{"compound": "Si at the coincidence interface of Rh(111) with Si-terminated 3C-SiC(111)", "system": "most stable site, one solute atom per 0.75 nm², matched at 4:3 surface cells, rotated by 30°, SiC strained by 0.7% and 0.7%", "method": "r²SCAN", "remark": "an idealized interface, with no sites tried inside the SiC", "shortest Si-Rh distance from the solute [Å]": 2.47, "shortest Si-C distance from the solute [Å]": 3.14, "shortest Si-Si distance from the solute [Å]": 3.15, "Bader charge of the Si solute [e]": 0.76, "Hirshfeld magnetic moment of the Si solute [μB]": 0.00, "Voronoi volume of the Si solute [Å³]": 13.7}